Computed values

Calculations on a neutral Au antisite on the La site in La2Au3Zn4Ga [P-4m2] (30-site supercell) with HSE06 yield a N(E) within ~0.4 eV of E_F of 0.435 states/eV per atom.
Calculations on the neutral Rh vacancy in TaIrRh [P63/mmc] (36-site supercell) with r2SCAN+SOC yield a N(E) within ~0.4 eV of E_F of 0.566 states/eV per atom.